Calculated properties

When gaseous LaMe3⁺ (doublet, cation of: trimethyllanthanum) is calculated with ωB97X-D3(BJ), the Hirshfeld atomic charge of La is 1.15 e, the lowest sum of Hirshfeld atomic charges over one CH3 ligand is -0.20 e, the most positive Hirshfeld charge of an individual coordinated methyl group is 0.25 e, the Hirshfeld spin population on the La atom is 0.13, the minimum Hirshfeld spin population on a single methyl ligand is 0.00 and the highest Hirshfeld-integrated spin density on a single methyl ligand is 0.86.
We ran ωB97X-D3(BJ) on gaseous LaI2(OH) (name: hydroxodiiodolanthanum) and found that its Hirshfeld atomic charge of La is 0.88 e, its per-atom I Hirshfeld charge is -0.29 e and its Hirshfeld charge on the OH ligand is -0.30 e.
When gaseous La(OH)3⁺ (doublet, cation of: trihydroxolanthanum) is calculated with ωB97X-D3(BJ), the Hirshfeld atomic charge of La is 1.37 e, the least positive Hirshfeld partial charge on a hydroxide ligand is -0.25 e, the maximum OH ligand charge (Hirshfeld) is -0.06 e, the Hirshfeld spin population on the La atom is -0.02, the minimum Hirshfeld N<sub>α</sub> − N<sub>β</sub> for one hydroxo ligand is 0.00 and the maximum Hirshfeld spin population on a single hydroxo ligand is 0.51.
We ran ωB97X-D3(BJ) on gaseous La(SH)2⁺ (singlet, cation of: bis(sulfanyl)lanthanum) and found that its Hirshfeld atomic charge of La is 1.25 e and its Hirshfeld charge per sulfanyl ligand is -0.12 e.
When gaseous LaH(vinyl)2⁺ (doublet, rearranged, cation of: hydridodivinyllanthanum) is calculated with ωB97X-D3(BJ), the Hirshfeld atomic charge of La is 1.12 e and the Hirshfeld spin population on the La atom is 0.29.
When gaseous La(iPrCp)2⁺ (singlet, rearranged, cation of: bis(isopropylcyclopentadienyl)lanthanum) is calculated with ωB97X-D3(BJ), the Hirshfeld atomic charge of La is 0.74 e.
We ran ωB97X-D3(BJ) on gaseous La(SH)2 (name: bis(sulfanyl)lanthanum) and found that its Hirshfeld atomic charge of La is 0.57 e, its Hirshfeld charge per sulfanyl ligand is -0.28 e, its Hirshfeld spin population on the La atom is 0.95 and its Hirshfeld spin population on each sulfanyl ligand is 0.02.
We ran ωB97X-D3(BJ) on gaseous LaCl2I⁺ (doublet, cation of: dichloroiodolanthanum) and found that its Hirshfeld atomic charge of La is 1.12 e, its lowest Hirshfeld partial charge on any Cl atom is -0.21 e, its highest Hirshfeld charge on any Cl atom is -0.14 e, its Hirshfeld atomic charge of I is 0.23 e, its Hirshfeld spin population on the La atom is 0.01 and its lowest Hirshfeld spin population among the chlorine atoms is 0.00.
When gaseous LaMeCl2⁺ (doublet, cation of: dichloro(methyl)lanthanum) is calculated with ωB97X-D3(BJ), the Hirshfeld atomic charge of La is 1.21 e, the Hirshfeld charge of the methyl ligand is 0.21 e, the per-atom Cl Hirshfeld charge is -0.21 e, the Hirshfeld spin population on the La atom is 0.13, the Hirshfeld spin population of the methyl group is 0.87 and the Hirshfeld spin population on each Cl atom is 0.00.
When gaseous LaCl3(AsH3) (name: (arsine)trichlorolanthanum) is calculated with ωB97X-D3(BJ), the Hirshfeld atomic charge of La is 0.75 e, the per-atom Cl Hirshfeld charge is -0.34 e and the Hirshfeld charge on the arsine ligand is 0.27 e.
When gaseous La(OMe)2⁺ (singlet, cation of: dimethoxolanthanum) is calculated with ωB97X-D3(BJ), the Hirshfeld atomic charge of La is 1.43 e and the Hirshfeld partial charge of each methoxide ligand is -0.21 e.
We ran ωB97X-D3(BJ) on gaseous La(NH2)2⁺ (singlet, cation of: diamidolanthanum) and found that its Hirshfeld atomic charge of La is 1.37 e and its Hirshfeld charge per amido ligand is -0.18 e.